First-principles data

According to DFT (PBE), HfZr2CN2 [Imm2] has a heat of formation of -1.53 eV atom⁻¹.